Calculated properties

Within the study of doping limits (r2SCAN+rVV10, against HSE06's band edges), orthorhombic Sn7TiO16 (Pmmm) is found to have a p-type doping limit above the valence-band top of 0.84 eV and a n-type doping limit below the conduction-band bottom of -1.24 eV.
Within r2SCAN+rVV10, tetragonal SnZrY (P4/nmm) is found to have a bulk modulus of 81 GPa.
rhombohedral Ga3Au6Sr2 (R-3c) was studied in r2SCAN, where its density equals 11.42 g/cm³, its energy above competing phases equals -26 meV/atom, its cohesive energy equals 3.57 eV/atom and its states at Fermi level equals 0.28 per eV per atom.
Within the RPA on two polymorphs (on r2SCAN's orbitals), orthorhombic ZnPtCa (Cmcm) is found to have an energy above the other structure by the RPA of 54 meV per atom.
orthorhombic Ga15Ir24TiLa8 (Cmm2) was studied in r2SCAN, where its energy of formation equals -0.8 eV/atom.
Within r2SCAN, rhombohedral Y4SeS2 (R-3m) is found to have a surface energy of the lowest termination of the easiest face of 1.04 J/m² and a work function of the lowest termination of the easiest face of 3.48 eV.
Within r2SCAN, a neutral Se-site vacancy in monoclinic SnK2Se3 (P21/c) is found to have a change of the net moment by a vacancy of 0.00 μB.
the (102) tetragonal InZn2AgS4 surface (I-42m) was studied in r2SCAN, where its ionization energy equals 5.9 eV.